First-principles data

1. NaLiMgZrSe4 (P2/m): TM mean electron mass 0.43 m_e
2. Zn2GaNO2 (Cmc21, No. 36): r²SCAN mean electron mass 0.18 m_e
3. Cs2RbI3Br6 (C2/m, No. 12): PBEsol mean electron mass 0.73 m_e
4. ordered Na0.25Li0.75O (C2/m, No. 12): PBEsol mean electron mass 1.00 m_e
5. ZrSnSSe3 (Pm, No. 6), nanosheet, 1 layer: rev-vdW-DF2 mean electron mass 0.56 m_e
6. CdMg5O6 (Cm, No. 8): PBEsol mean electron mass 0.32 m_e
7. In2SeS (P63mc), sheet, 2 layers: LDA mean electron mass 0.18 m_e
8. RbSc5Te2Se6 (Cm, No. 8): SOGGA mean electron mass 0.80 m_e